Within r2SCAN+U ΔSCF, scaled to measurement, monoclinic NaBa4Lu3H6O6 (P21/c) is found to have an estimated energy of Ce³⁺'s lowest 4f-5d absorption of 1.39 eV.
Within r2SCAN, orthorhombic Co2NiGe3 (Cmmm) (remark: the magnetic order is undecided) is found to have a largest atomic moment of 0.37 μB, a magnetisation of 0.00 T, a size of the spin polarisation at Fermi level of 0.00 % and a lead of parallel spins over the best other order of -2 meV per magnetic atom.
Within r2SCAN, YN (F-43m) is found to have a net moment of 0.00 μB/atom.
Within r2SCAN+rVV10, tetragonal K2PbHgTe4 (I-42m) is found to have a bulk modulus of 21 GPa.